DFT results

PBEsol + Landauer transport predicts that Mn at the Σ11 (113)[1-10] symmetric tilt grain boundary in bcc Mo (substituting for Mo, 3.04 solute atoms per nm²) (remark: the same calculation in r2SCAN missed its lab check on pure metals' clean boundaries; the functionals differ widely on the added resistance; what a magnetic solute adds depends strongly on the functional; the functionals differ on the solute's moment; may not be converged; its magnetic state is unsure) has a specific resistance of one spin channel alone (spin up) of 1.74 fΩ m² and a specific resistance of one spin channel alone (spin down) of 1.74 fΩ m².